crystal, symmetry, method, result
CaEu2GaZn2, "I4mm, no. 107", r2SCAN, D(E) averaged from about 0.4 eV below to about 0.4 eV above E_F 1.674 states/eV per atom; degree of spin polarisation around E_F 65.38 %; maximum spin magnetic moment on a single atom 6.925 μB; mixing energy relative to Ca3Zn2Ga and Eu3Zn2Ga in the P4/mmm structure -5.271 meV per atom
Ti3Mo2Al, P4/mmm, PBEsol, D(E) averaged from about 0.4 eV below to about 0.4 eV above E_F 1.006 states/eV per atom
AuSn, "P2/m, no. 10", HSE06, D(E) averaged from about 0.4 eV below to about 0.4 eV above E_F 0.350 states/eV per atom
Ba2CoGe, "Cm, no. 8", BEEF-vdW, D(E) averaged from about 0.4 eV below to about 0.4 eV above E_F 1.057 states/eV per atom; degree of spin polarisation around E_F -10.59 %